Calculated properties

At the HSE06 level, ordered Ba0.5Sr0.25Ca0.25TiO3 (I4mm, #107) (remark: doubtful: it includes the strain energy of another functional's geometry) shows an energy of mixing from BaSrTi2O6 and BaCaTi2O6 in the P4mm structure of 0.392 meV/atom.